DFT results

Ge2BiGaTe5 (space group P3m1), 30% unlike-species pairs, P3m1 ordering
functional: LDA
density of states within about 0.4 eV of the Fermi level: 0.333 states/eV per atom

TiIr2PtSi4 (space group Pm), -1% uniaxial strain along [010]
functional: r2SCAN
volume: 15.2 Å³ per atom

WHf2 (space group Fmmm), using the Nb2W cell parameters
functional: PBEsol
density of states within about 0.2 eV of the Fermi level: 1.246 states/eV per atom
mean Fermi velocity: 4.160 10⁵ m/s

SnGeS2 (space group P4/nmm)
functional: r2SCAN
electron effective mass: 0.31 electron masses